Computed values

| compound | space group | measured | functional | heat of formation [eV/atom] |
|---|---|---|---|---|
| Ga₃IrRu | I4mm, tetragonal | - | DFT (r2SCAN) | -0.38 |
| Al₆Pt₂Co | Immm, orthorhombic | - | DFT (r2SCAN) | -0.71 |
| Sc₂YSrSi₂S₂ | Pmmn, orthorhombic | - | DFT (r2SCAN) | -1.57 |
| phosphorus trioxide | P2₁/m, monoclinic | formation enthalpy = -1640.1 kJ/mol (298 K) | r2SCAN+rVV10 | -1.61 |
| Td-tungsten ditelluride | - | formation enthalpy = -38 kJ/mol, or -0.131 eV/atom (single crystal, 298.15 K, fluorine combustion calorimetry) | r2SCAN+rVV10 | -0.10 |
| Ga₆Pt₇Na₄ | Im3̄m, cubic | - | DFT (r2SCAN) | -0.58 |
| Be₃MgS₄ | Pmn2₁, orthorhombic | - | hybrid DFT (HSE06) | -1.24 |
| Ta₂₄ScAs₁₆S₁₆ | Pm, monoclinic | - | DFT (r2SCAN) | -0.82 |
| Ca₂BaO₃ | P3̄m1, trigonal | - | DFT (r2SCAN) | -2.99 |
| Sn₄Cu₅Ni₂Sb₄ | P3̄m1, trigonal | - | DFT (r2SCAN) | -0.04 |
| Ga₂Ni₃Mg₄O₁₀ | C2/m, monoclinic | - | hybrid DFT (HSE06) | -2.12 |
| Mn4Fe3Ga2 | P-1 | - | DFT (r2SCAN) | -0.06 |
| Co₂DyCaSi₂ | P4/nmm, tetragonal | - | DFT (r2SCAN) | -0.59 |
| Tc₅Ge₃ | I4/mcm, tetragonal | - | DFT (r2SCAN) | -0.03 |
| HfLi₂N₂ | P6₃mc, hexagonal | - | DFT (r2SCAN) | -1.31 |
| Al₃Au₂Ge | Pn3̄m, cubic | - | DFT (r2SCAN) | -0.29 |